Calculated properties

amorphous InGaZnO4 quenched at 3 K/ps, O atom (bonded to 3 In and 1 Ga; 3.34 Å from the defect) at interstitial H (charge +1; as a hydroxyl; nearest metals Zn at 2.4 Å, Zn at 2.5 Å, In at 2.6 Å, In at 2.8 Å and Ga at 3.3 Å) by DFT (r2SCAN) (remark: such values missed their lab check; a learned potential made the glass) => C_Q(¹⁷O) 2.91 MHz, electric field gradient asymmetry parameter 0.66
interstitial carbon just below the Al/Sc-terminated (111) surface of Al3Sc, 1.1 C atoms/nm², most stable site 2.15 to 4.3 Å deep by RPBE on rescaled rev-vdW-DF2 geometries (remark: the same calculation in rev-vdW-DF2 missed its lab check on pure metals; run without spin, though it may be magnetic) => absorption energy (C referenced to gas-phase CH4 − 2 H2, negative = exothermic) 2.10 eV, energy relative to the adsorbed state C* -0.13 eV